Calculated properties

| Formula | Symmetry | System | Functional | Remark | Result |
|---|---|---|---|---|---|
| monoclinic Te9 V2 | C2/c, #15 | - | SCAN0 | doubtful: a missing or small moment may come from starting with too little spin, or none | theoretical widest gap near the Fermi level 1.589 eV; theoretical gap between filled and empty levels 1.589 eV |
| normal spinel MgAl2O4 | - | substitutional Co on the Mg site (CoMg), 1-in-8 replacement | DFT (r2SCAN) | - | theoretical widest gap near the Fermi level 2.676 eV; theoretical gap between filled and empty levels 2.676 eV |
| trigonal Pt1 S2 Se4 Sn2 | P3m1, #156 | neutral Se-site vacancy (VSe) (site 2 of 4), simulation box of 36 atoms | hybrid DFT (HSE06) | - | theoretical widest gap near the Fermi level 0.548 eV; theoretical gap between filled and empty levels 0.548 eV |
| tetragonal Br1 F4 K1 | I4/mcm, #140 | - | WC | - | theoretical widest gap near the Fermi level 3.249 eV; theoretical gap between filled and empty levels 3.249 eV |
| KGdPdO3 | C2/m | neutral O vacancy (next to 1 Pd), 36-atom cell | hybrid DFT (HSE06) | - | theoretical widest gap near the Fermi level 1.898 eV; theoretical gap between filled and empty levels 1.898 eV; net spin moment of the cell 42 μB; largest spin moment on one atom 6.941 μB |
| rhombohedral F1 Ir1 S1 | R3m, #160 | substitutional Sb on the S site (SbS), 1-in-16 replacement | HSE06+D3(BJ) | - | theoretical widest gap near the Fermi level 1.878 eV; theoretical gap between filled and empty levels 0.000 eV |
| alpha-Ge3N4 | - | substitutional Nb on the Ge site (NbGe) (site 2 of 2), 1-in-12 replacement | DFT (LDA) | - | theoretical widest gap near the Fermi level 2.242 eV; theoretical gap between filled and empty levels 0.000 eV |
| tetragonal Cd6 Mg1 Se8 Zn1 | I-4m2, #119 | neutral Zn-on-Cd antisite defect (ZnCd), simulation box of 32 atoms | hybrid DFT (HSE06) | - | theoretical widest gap near the Fermi level 1.769 eV; theoretical gap between filled and empty levels 1.769 eV |